With HSE, we obtain for boron incorporated on the antimony sublattice in ordered AlSb0.125As0.875 [F-43m, No. 216] (an ordered alloy) (remark: may be too deep) a ZPL (e⁻ capture at q = -1) of 1.06 eV.

With HSE06 ΔSCF on r2SCAN geometries, we obtain for an O atom (neighbours Zn at 1.91 Å (which has 4 O), Zn at 1.98 Å (5 O), Zn at 2.05 Å (5 O), In at 2.21 Å (6 O); 3.62 Å from the defect) at an O vacancy holding two H (charge 0; as two H on metals; the missing O was bonded to 2 In and 2 Zn; nearest metals Zn at 1.9 Å, In at 2.2 Å, In at 2.5 Å, Zn at 2.7 Å and Zn at 3.6 Å) in a-In-Zn-O (cation ratio In:Zn = 1:5) (remark: not checked against measurements; a learned potential made the glass) an O 1s core-level shift (CLS) from the mean O binding energy in the pristine film of -0.47 eV.

With rev-vdW-DF2, we obtain for Si-terminated NbSi2(10-12) with 9.8 H per nm² preadsorbed plus a further adsorbed H atom (1.53 nm² cell) a net Bader charge of the adsorbate of -0.59 e, a work function change upon adsorption, ΔΦ of -0.03 eV and a highest harmonic wavenumber of the adsorbate of 1493 cm⁻¹.

Calculations on a complex of aluminum incorporated on the zirconium sublattice and strontium incorporated on the zirconium sublattice in monoclinic O2Zr [P21/c, No. 14] (in its lowest form at each charge) with DD-r2SCAN (remark: not checked against measurements) yield a min eig(Pij), elastic dipole tensor, q = -3, EF − E_VBM = 0 (positive for expansion) of 1.3 eV, an elastic dipole tensor, middle principal component, q = -3, EF at VBM, positive if the defect expands the lattice of 8.7 eV and a maximum principal elastic dipole, charge -3, EF − E_VBM = 0 (positive for expansion) of 26.9 eV.

With PBE0-D3(BJ)/SMD//B3LYP-D4, we obtain for aqueous Ge–Ge bond scission in the Ge model cluster GeH2(GeH3)–GeH3 by HF (no further explicit waters, etchant at 1 mol/L, direct path with no adduct) (remark: this method missed its lab check; ωB97M-V's barriers for Ge and SiGe are far above those from measured etch rates) an effective activation Gibbs energy at 25 °C (maximum rise above the lowest preceding minimum, reactants included) of 193.9 kJ mol⁻¹ and a log10(k_Eyring/s⁻¹) per bond at 25 °C with 1 mol/L etchant of -21.2.

Calculations on a C atom (in C5H14NSi; bonded to 3 H and N) of reacted SiMe3(NMe2) (split into C5H14NSi (on Ti) and H (on Ti)) on adsorbate-free Ti(0001) (coverage 0.84 per nm²) with r2SCAN ΔSCF on r2SCAN+rVV10 geometries (remark: its lab check passed, but had no case like this; other products may be lower) yield a binding energy of the C 1s photoemission line (zero at the Fermi level, calibrated using one measured line) of 285.89 eV.

Calculations on N on O's site with added H near the interface of amorphous SiO2 on β-Ga2O3(-201) (3.1 Å into the β-Ga2O3 from interface 1) with HISS (remark: one site in one model; not checked against measurements) yield a H binding energy at fixed charge state q = 0 (free-atom reference, positive = bound) of 4.42 eV, a binding energy (positive if bound) relative to a free H atom (Fermi level at mid-gap of β-Ga2O3) of 4.07 eV and a binding energy (positive if bound) relative to a free H atom (Fermi level at the CBM of β-Ga2O3) of 1.39 eV.

With PBEsol on r2SCAN geometries, we obtain for rhenium incorporated on the aluminum sublattice in AlIr [Pm-3m, No. 221] (remark: not checked against measurements) a heat of solution of rhenium (references: bulk Re and bulk Al) of 4.60 eV.

Calculations on the C54-TiSi2(111) surface step SiH2Cl2(a) → SiH2Cl(a) + Cl(a) (Si-terminated, 4.4 CH3CH(CH3)O/nm² preadsorbed) (1.36 nm² cell) with r2SCAN+rVV10//rev-vdW-DF2 (remark: the same calculation in rev-vdW-DF2 missed its lab check on clean surfaces' barriers; the surface itself rearranges; the layer rearranges into a higher form than its reference, and a lower one may exist; the layer has a lower arrangement that the search missed; counts from the reactant's rearranged layer; the top may be too high, as its layer is in a higher form than the reactant's; the search may have missed a lower arrangement of the layer; getting through the layer probably has a higher barrier) yield a reverse activation energy relative to the separately adsorbed products of 0.67 eV.

Calculations on initially bare Co(0001), after adsorbing 19.0 H per nm² (0.63 nm² cell) with r2SCAN+rVV10 yield a mean Bader charge (added H bonded to 3 Co, in an hcp hollow) of -0.32 e and a mean H-Co bond length (added H bonded to 3 Co, in an hcp hollow) of 1.715 Å.

Calculations on the reaction Ir(EtCp)(cod)* → Ir(cyclo[CCH2CH2CHCHCH2CH2CH])(EtCp)* + H* on Ir(211) precovered with 1.1 (EtCp) per nm² (1.82 nm² cell, cod: 1,5-cyclooctadiene) with r2SCAN+rVV10//rev-vdW-DF2 (remark: the same calculation in rev-vdW-DF2 missed its lab check on clean surfaces' barriers; the barrier may be far too high, as the path may not begin at the reactant's lowest pose; the layer rearranges into a higher form than its reference, and a lower one may exist; the search may have missed a lower arrangement of the layer; the clean surface was searched harder than the layer) yield a ΔETS relative to the clean surface (gas-phase reference for both) of 1.18 eV.

Calculations on the reaction Al-O + HCl → Al-Cl + H-O of one molecule with one Al-O bond in non-crystalline Al3O3N (mean over 3 typical bonds) with rev-vdW-DF2 on r2SCAN+rVV10 geometries (remark: the same calculation in r2SCAN+rVV10 missed its lab check on reaction energies; a learned potential made the glass; the search is unsure in glasses with a metal; many such bonds gave no path; at some sites the attacked bond doesn't fully break) yield an energy change on reaction, starting from the free gas and the gas-free glass (negative when favoured) of 2.64 eV.